According to rev-vdW-DF2, Al(Me-amd)I adsorbed on Al/Ni-terminated NiAl(110) (Me-amd: N,N'-dimethylacetamidinate) has a closest Al(ads)–Ni(surf) contact of 2.42 Å, a shortest bond from adsorbate Al to surface Al of 2.79 Å, a closest N(ads)–Al(surf) contact of 2.23 Å, an Al–N bond length in the adsorbate of 1.99 Å, a longest C–N bond in the adsorbed species of 1.47 Å and an Al–C bond length in the adsorbate of 2.44 Å.